{"formula": "tetragonal Zn4Au2Mg", "sg": "P42/mnm", "xc": "r²SCAN", "calculated E_gap [eV]": 0.00}
{"formula": "monoclinic RbNI", "sg": "P21/c", "xc": "r2SCAN+rVV10", "absolute value of the nuclear quadrupole coupling constant of nitrogen [MHz]": 5.54, "highest nuclear quadrupole resonance frequency of nitrogen [MHz]": 4.16, "principal EFG component V_zz at the I site [×10²¹ V/m²]": -1.08, "EFG asymmetry (I)": 0.63, "absolute value of the nuclear quadrupole coupling constant of iodine [MHz]": 18.0, "highest nuclear quadrupole resonance frequency of iodine [MHz]": 5.07}
{"formula": "orthorhombic CoMnAs2", "sg": "Pnnm", "xc": "r²SCAN", "Fermi-level density of states [per eV per atom]": 0.35}
{"formula": "hexagonal SrC18", "sg": "P-62m", "xc": "r2SCAN+rVV10", "interband part of Im ε(ω) at a photon energy of 3 eV": 3.0, "interband part of Im ε(ω) at a photon energy of 5 eV": 3.2}